r2SCAN+rVV10 gives Cl6 Cs2 In1 Li1 (space group R$\bar{3}$m, No. 166) an In–Cl nearest-neighbor distance of 2.52 Å, a Li–Cl nearest-neighbor distance of 2.53 Å and a Cs–Cl nearest-neighbor distance of 3.63 Å.

DFT-r2SCAN gives GdAlO3 (space group Imma) an Al–O nearest-neighbor distance of 1.89 Å and a Gd–O nearest-neighbor distance of 2.28 Å.

DFT-r2SCAN predicts that CaRh2P2 (space group I4/mmm) has a P–P nearest-neighbor distance of 2.24 Å, a Rh–P nearest-neighbor distance of 2.39 Å and a Ca–P nearest-neighbor distance of 3.05 Å.

DFT-r2SCAN gives HgCdO2 (space group C2/m) a Hg–O nearest-neighbor distance of 1.98 Å and a Cd–O nearest-neighbor distance of 2.31 Å.

r2SCAN+U predicts that Ca1 Mg30 O32 V1 (space group P4/mmm, No. 123) has a Mg–O nearest-neighbor distance of 2.01 Å, a V–O nearest-neighbor distance of 2.14 Å and a Ca–O nearest-neighbor distance of 2.22 Å.

DFT-r2SCAN predicts that As2 Ba1 O11 Ta2 (space group R$\bar{3}$m, No. 166) has an As–O nearest-neighbor distance of 1.65 Å, a Ta–O nearest-neighbor distance of 1.89 Å and a Ba–O nearest-neighbor distance of 2.90 Å.

DFT-r2SCAN gives zirconium sulfate (Zr(SO$_4$)$_2$) (space group Pnma, No. 62) a S–O nearest-neighbor distance of 1.43 Å and a Zr–O nearest-neighbor distance of 2.07 Å.

r2SCAN+U gives Cs2LiMnO4 (space group Cmc21) a Mn–O nearest-neighbor distance of 1.69 Å, a Li–O nearest-neighbor distance of 1.93 Å and a Cs–O nearest-neighbor distance of 3.06 Å.

r2SCAN+rVV10 predicts that MoO$_2$(HPO$_4$)·H$_2$O (space group P2$_1$/m, No. 11) has a H–O nearest-neighbor distance of 0.97 Å, a P–O nearest-neighbor distance of 1.50 Å and a Mo–O nearest-neighbor distance of 1.69 Å.

r2SCAN+rVV10 predicts that As4 Cd1 In2 Sn1 (space group I$\bar{4}$2m, No. 121) has a Sn–As nearest-neighbor distance of 2.61 Å, a Cd–As nearest-neighbor distance of 2.64 Å and an In–As nearest-neighbor distance of 2.64 Å.

r2SCAN+U predicts that Ca4 Fe9 O17 (space group P1, No. 1) has a Fe–O nearest-neighbor distance of 1.85 Å and a Ca–O nearest-neighbor distance of 2.24 Å.

DFT-r2SCAN predicts that copper aluminate (CuAl$_2$O$_4$) (space group I4$_1$/amd, No. 141) has an Al–O nearest-neighbor distance of 1.90 Å and a Cu–O nearest-neighbor distance of 1.95 Å.

DFT-r2SCAN predicts that orthorhombic barium fluoride (space group Pnma, No. 62) has a Ba–F nearest-neighbor distance of 2.60 Å.

DFT-r2SCAN predicts that C2 Gd1 K1 O6 (space group C2/c, No. 15) has a C–O nearest-neighbor distance of 1.27 Å, a Gd–O nearest-neighbor distance of 2.31 Å and a K–O nearest-neighbor distance of 2.80 Å.

r2SCAN+rVV10 predicts that Ag2CuSbSe4 (space group I-42m) has a Cu–Se nearest-neighbor distance of 2.40 Å, a Sb–Se nearest-neighbor distance of 2.57 Å and an Ag–Se nearest-neighbor distance of 2.61 Å.

DFT-r2SCAN gives Zn2O(SO4) (space group C2/m) a S–O nearest-neighbor distance of 1.46 Å and a Zn–O nearest-neighbor distance of 1.87 Å.

DFT-r2SCAN predicts that As1 Cr2 (space group P$\bar{6}$2m, No. 189) has a Cr–As nearest-neighbor distance of 2.48 Å.

DFT-r2SCAN gives Ba3 O6 Y2 (space group I4/mmm, No. 139) an Y–O nearest-neighbor distance of 2.12 Å and a Ba–O nearest-neighbor distance of 2.52 Å.

r2SCAN+rVV10 predicts that Au2 Ca1 Si1 Te4 (space group I222, No. 23) has a Si–Te nearest-neighbor distance of 2.54 Å, an Au–Te nearest-neighbor distance of 2.60 Å and a Ca–Te nearest-neighbor distance of 3.15 Å.

DFT-r2SCAN gives Ag2 La1 O4 (space group C2/c, No. 15) an Ag–O nearest-neighbor distance of 2.01 Å and a La–O nearest-neighbor distance of 2.53 Å.

DFT-r2SCAN predicts that dysprosium oxysulfate (Dy$_2$O$_2$(SO$_4$)) (space group C2/c, No. 15) has a S–O nearest-neighbor distance of 1.47 Å and a Dy–O nearest-neighbor distance of 2.24 Å.

DFT-r2SCAN gives Ruddlesden–Popper NaNdTiO$_4$ (space group P4/nmm, No. 129) a Ti–O nearest-neighbor distance of 1.75 Å, a Na–O nearest-neighbor distance of 2.28 Å and a Nd–O nearest-neighbor distance of 2.33 Å.

r2SCAN+U gives O3-NaCrO2 (space group R-3m) a Cr–O nearest-neighbor distance of 2.02 Å and a Na–O nearest-neighbor distance of 2.34 Å.

r2SCAN+U gives Ni1 O10 P2 V2 (space group P2$_1$/c, No. 14) a P–O nearest-neighbor distance of 1.52 Å, a V–O nearest-neighbor distance of 1.66 Å and a Ni–O nearest-neighbor distance of 2.04 Å.